crystal  space group  functional  interband ε2 (0.5 eV)  interband ε2 (0.75 eV)  interband ε2 (1 eV)  interband ε2 (1.25 eV)  interband ε2 (1.5 eV)  interband ε2 (2 eV)
hexagonal Cu2Au3Zn3  P-62m  DFT-r2SCAN  100  52  30  20  11  10